DFT results

Ti4Fe5Zn in P4/mmm
functional: DFT (r2SCAN)
mean Bader charge (Ti): 1.20 e
mean Bader charge (Fe): -0.92 e
mean Bader charge (Zn): -0.22 e

KBaHI2 in P4/nmm
functional: r²SCAN+rVV10
mean Bader charge (K): 0.81 e
mean Bader charge (Ba): 1.48 e
mean Bader charge (H): -0.71 e
mean Bader charge (I): -0.79 e